Computed values

* O-covered Ir(111) (0.25 ML, fcc sites, 2×2), Ge atom (bonded to 4 Cl, and to O of the surface) of intact adsorbed GeCl4, adsorbed at a surface density of 0.98 × 10¹⁴ per cm²: r2SCAN+rVV10 (remark: at best metastable, as a reacted form is lower) min. Ge-Cl bond distance 2.16 Å, longest Ge–Cl bond 2.46 Å, adsorbate–surface Ge–O bond length 1.93 Å, height above the topmost non-hydrogen atom of the adsorbate-free surface 2.0 Å